First-principles data

## gas-phase dissociative electron attachment e⁻ + SbMe2(NCO) → SbMe2⁻ + NCO
B2GP-PLYP-D3(BJ)//ωB97X-D3(BJ) results
remark: not checked against measurements
thermochemical threshold energy at 0 K: 2.84 eV

## gas-phase reaction e + GeFI3 → GeFI2 + I⁺ + 2e
r²SCAN-D4//ωB97X-D3(BJ) results
remark: not checked against measurements
thermochemical threshold energy at 0 K: 12.70 eV

## dissociative attachment process e + CHF2CF2 → F⁻ + C2HF3 in the gas phase, parent molecule: 1,1,2,2-tetrafluoroethyl radical
r²SCAN-D4//ωB97X-D3(BJ) results
remark: not checked against measurements
thermochemical threshold energy at 0 K: -0.54 eV

## the gas-phase dissociative ionization e⁻ + SiCl2(NMe2) → SiCl2 + NMe2⁺ + 2 e⁻
ωB97M-V//ωB97X-D3(BJ) results
remark: not checked against measurements; a ground state's spin is unsure; the ion is taken intact, though it has a lower isomer
thermochemical threshold energy at 0 K: 10.93 eV

## gas-phase dissociative electron attachment e⁻ + SiMe3(O2CH) → SiMe2(O2CH)⁻ (rearranged) + CH3
CCSD(T)//ωB97X-D3(BJ) results
remark: not checked against measurements
thermochemical threshold energy at 0 K: 2.45 eV

## gas-phase dissociative electron attachment e⁻ + WF5(OEt) → WF5⁻ + OEt
r²SCAN-D4//ωB97X-D3(BJ) results
remark: not checked against measurements; a structure keeps a stray imaginary mode
thermochemical threshold energy at 0 K: 1.96 eV

## the gas-phase dissociative electron attachment e⁻ + GaH(NMe2) → GaH⁻ + NMe2
B2GP-PLYP-D3(BJ)//ωB97X-D3(BJ) results
remark: not checked against measurements
thermochemical threshold energy at 0 K: 1.67 eV

## the gas-phase dissociative electron attachment e⁻ + MoO → Mo⁻ + O
ωB97M-V//ωB97X-D3(BJ) results
remark: not checked against measurements
thermochemical threshold energy at 0 K: 4.55 eV

## electron ionization of gaseous InH3(OH2) with neutral loss of InH3 to leave H2O⁺ and 2 free electrons
r²SCAN-D4//ωB97X-D3(BJ) results
remark: not checked against measurements
thermochemical threshold energy at 0 K: 12.82 eV

## the gas-phase dissociative ionization e⁻ + ZrHCl2 → ZrHCl + Cl⁺ + 2 e⁻
PBE0-D3(BJ)//ωB97X-D3(BJ) results
remark: not checked against measurements
thermochemical threshold energy at 0 K: 18.24 eV

## the gas-phase dissociative electron attachment e⁻ + SnMe(OH)3 → Sn(OH)3⁻ + CH3
CCSD(T)//ωB97X-D3(BJ) results
remark: not checked against measurements
thermochemical threshold energy at 0 K: -0.06 eV

## gas-phase reaction e + PtF4 → PtF3 + F⁺ + 2e
CCSD(T)//ωB97X-D3(BJ) results
remark: not checked against measurements
thermochemical threshold energy at 0 K: 20.26 eV